Calculated properties

wurtzite aluminum nitride, O_N-Sc_Al, charge 0, spin 1/2, about C1 symmetry, nucleus: Al with 4 N at 1.87 to 1.91 Å, 3.0 Å from the atom with the most spin / DD-PBE0 on HSE06 geometries / ²⁷Al nuclear quadrupole coupling constant (NQCC): -2.36 MHz / Voronoi atomic spin population ρ: 0.063 electrons
alpha-aluminium oxide (space group R-3c), C_O-Ga_Al, charge 0, spin 1, about C1 symmetry, nucleus: Al with 5 O at 1.83 to 2.06 Å and 1 C at 2.08 Å, 2.08 Å from the atom with the most spin / hybrid DFT (HSE06) / ²⁷Al nuclear quadrupole coupling constant (NQCC): -4.36 MHz / asymmetry parameter η: 0.84 / Voronoi atomic spin population ρ: 0.058 electrons / PAW-sphere s spin population of the atom: 0.008 electrons / p-orbital spin population in the atom's PAW sphere: 0.019 electrons / d-projected spin magnetization within the atom's PAW sphere: 0.013 electrons